First-principles data

tetragonal Mn2FeZn3 [P4/mmm, no. 123]
functional: SevenNet-l3i5 (machine-learned potential)
remark: not the ground state
elastic constant C44: 67.14 GPa
highest zone-centre vibration of the computed cell: 277.9 cm⁻¹
Poisson's ratio (Hill average): 0.324
longitudinal speed of sound in a polycrystal: 4.706 km/s
transverse speed of sound in a polycrystal: 2.402 km/s
elastic Debye temperature: 336.9 K

tetragonal ordered In0.5Ga0.5P0.25Sb0.75 [P-4m2, no. 115]
functional: PET-OMat-S (machine-learned potential)
elastic constant C44: 32.71 GPa
Poisson's ratio (Hill average): 0.263
Vickers hardness (empirical estimate): 3.824 GPa
longitudinal speed of sound in a polycrystal: 3.896 km/s
transverse speed of sound in a polycrystal: 2.210 km/s
elastic Debye temperature: 233.8 K

hexagonal Co6BSn2 [P-62m, no. 189]
functional: PET-OMat-S (machine-learned potential)
elastic constant C44: 59.02 GPa
Poisson's ratio (Hill average): 0.372
longitudinal speed of sound in a polycrystal: 4.727 km/s
transverse speed of sound in a polycrystal: 2.134 km/s
elastic Debye temperature: 308.2 K

rhombohedral K2ScTlI6 [R3, no. 146]
functional: PET-MAD-S 1.6+D3(BJ) (machine-learned potential)
elastic constant C44: 7.01 GPa
Poisson's ratio (Hill average): 0.330
longitudinal speed of sound in a polycrystal: 2.093 km/s
transverse speed of sound in a polycrystal: 1.055 km/s
elastic Debye temperature: 100.4 K

LaSiTe3 [P-31m]
functional: MACE-MPA-0+D3(BJ) (machine-learned potential)
elastic constant C44: 7.60 GPa
Poisson's ratio (Hill average): 0.283

Cd3Be2S3Te2 [I-4m2]
functional: PET-OMAD-S (machine-learned potential)
elastic constant C44: 30.58 GPa
Poisson's ratio (Hill average): 0.327
longitudinal speed of sound in a polycrystal: 4.272 km/s
transverse speed of sound in a polycrystal: 2.167 km/s
elastic Debye temperature: 252.6 K

LuSbO4 [I41/amd], on the lattice of LuVO4
functional: HSE06 hybrid DFT
elastic constant C44: 52.05 GPa
Poisson's ratio (Hill average): 0.380
longitudinal speed of sound in a polycrystal: 6.104 km/s
transverse speed of sound in a polycrystal: 2.686 km/s
elastic Debye temperature: 385.0 K

rhombohedral InGa3Al3P7 [R3m, no. 160]
functional: PET-OMAD-S (machine-learned potential)
elastic constant C44: 35.30 GPa
Poisson's ratio (Hill average): 0.278
Vickers hardness (empirical estimate): 6.117 GPa
longitudinal speed of sound in a polycrystal: 6.118 km/s
transverse speed of sound in a polycrystal: 3.395 km/s
elastic Debye temperature: 408.2 K